Computed values

Within r2SCAN+rVV10, HgBaK2As2 (Pmc21) is found to have a n(As 4s) per atom summed over filled states of 1.8, a normalized first moment of the occupied As 4s projected density of states about EF of -9.87 eV, a n(As 4p) per atom summed over filled states of 4.7 and a normalized first moment of the occupied As 4p projected density of states about EF of -1.44 eV.